Calculated properties

RhTaO₄ in No. 109 by PBEsol's harmonic phonons -> zero-point renormalization of the band gap at fixed lattice parameters -227 meV, ΔEg(300 K) at fixed lattice parameters -312 meV
MgAl₂O₄ spinel by PBEsol's harmonic phonons -> zero-point renormalization of the band gap at fixed lattice parameters -640 meV, ΔEg(300 K) at fixed lattice parameters -713 meV